BEEF-vdW on rescaled rev-vdW-DF2 geometries run on ferromagnetic Ni(111) with subsurface interstitial O, oxygen overlayer of 4.2 atoms/nm² (2 per cell), most loosely bound atom at its most stable interstitial site 2.15–4.3 Å deep, others left adsorbed (remark: the same calculation in rev-vdW-DF2 missed its lab check on pure metals) finished: energy relative to adsorbed O = 2.65 eV
RPBE on rescaled rev-vdW-DF2 geometries run on O incorporated interstitially just under the mixed Ni–Si termination of NiSi(010), lattice axes b < a < c, O coverage 10.4 nm⁻² (6 atoms per cell), most weakly bound adatom in its most stable site between 2.15 and 4.3 Å deep, other adatoms remaining on the surface (remark: the same calculation in rev-vdW-DF2 missed its lab check on pure metals) finished: energy relative to adsorbed O = 3.15 eV
rev-vdW-DF2 run on subsurface O interstitial in Si/Ti-terminated C54-TiSi2(131), axes a < b < c, the most weakly bound atom of an adsorbed layer of 9.5 O atoms/nm² (7 per cell), with the others left on the surface, most stable site up to 2.15 Å deep (remark: this method missed its lab check on pure metals) finished: energy relative to adsorbed O = 0.26 eV
r²SCAN+rVV10 on rescaled rev-vdW-DF2 geometries run on interstitial O in the Ru(10-11) subsurface, oxygen overlayer of 10.6 atoms/nm² (7 per cell), most loosely bound atom at its most stable interstitial site 2.15–4.3 Å deep, others left adsorbed (remark: the same calculation in rev-vdW-DF2 missed its lab check on pure metals) finished: energy relative to adsorbed O = 2.85 eV
RPBE on rescaled rev-vdW-DF2 geometries run on subsurface interstitial O under the Si-terminated hexagonal MoSi2(10-11) surface, the most weakly bound atom of an adsorbed layer of 9.8 O atoms/nm² (7 per cell), with the others left on the surface, most stable site up to 2.15 Å deep (remark: the same calculation in rev-vdW-DF2 missed its lab check on pure metals; the layer reconstructs the surface, and other reconstructions may be lower; a whole plane shifted sideways, so it may depend on the slab's size; metastable, as a structure with a displaced host atom lies lower) finished: energy relative to adsorbed O = 1.12 eV
BEEF-vdW on rescaled rev-vdW-DF2 geometries run on subsurface interstitial O under the stepped Rh(211) surface, the most weakly bound atom of an adsorbed layer of 5.6 O atoms/nm² (4 per cell), with the others left on the surface, most stable site up to 2.15 Å deep (remark: the same calculation in rev-vdW-DF2 missed its lab check on pure metals) finished: energy relative to adsorbed O = 1.91 eV
r²SCAN+rVV10 on rescaled rev-vdW-DF2 geometries run on subsurface interstitial O under the Si-terminated MnP-type RhSi(011) surface, axes b < a < c, the most weakly bound atom of an adsorbed layer of 5.1 O atoms/nm² (4 per cell), with the others left on the surface, most stable site up to 2.15 Å deep (remark: the same calculation in rev-vdW-DF2 missed its lab check on pure metals; reference state: metastable, as a structure with a displaced host atom lies lower) finished: energy relative to adsorbed O = 1.26 eV